{"compound": "Al4BiAs2Sb(11-20)", "space_group": "#160", "system": "6.4 Å thick film", "method": "DFT (PBE)", "mean distance to the closest neighbouring atom [angstrom]": 2.536, "extent of the slab's atomic coordinates along the surface normal [angstrom]": 5.166, "shortest interatomic distance [angstrom]": 2.447}